| crystal | space group | case | functional | G0W0 quasiparticle weight at the Fermi level (PBEsol starting point) | G0W0/PBEsol relative band narrowing at E<sub>F</sub> [%] | PBEsol+G0W0 occupied QP bandwidth [eV] |
|---|---|---|---|---|---|---|
| Ca2TiNbO6 | P21/c | start: PBEsol | G0W0@PBEsol | 0.58 | 10 | 0.52 |